Sr8As5Br [I-4], neutral Sr vacancy | r2SCAN+rVV10 | change in net magnetic moment per vacancy 1.09 μ_B
Ca7 Ge3 N2 [Cmmm, orthorhombic], neutral N-site vacancy, N-rich chemical potentials | DFT (r2SCAN) | E_form 3.04 eV
O16 Ra1 Sm2 W4 [C2/c, monoclinic], (001)-oriented surface | HSE06, as a correction to r2SCAN (remark: 4f levels left out) | HSE06 electron affinity 1.41 eV | IP (HSE06, most stable facet) 6.93 eV
Ga1 Ni1 Sr2 [R3m, rhombohedral] | RPA on RPBE's orbitals, for r2SCAN's lowest face | surface formation energy calculated within the random-phase approximation (RPA) 0.36 J/m²